## theta-Fe4Al13 (C2/m, no. 12)
r2SCAN+rVV10 results
spin contribution to the Fe magnetic moment: 0.94 μ_B

## filled skutterudite LaFe4Sb12
RPBE results
spin contribution to the Fe magnetic moment: 0.37 μ_B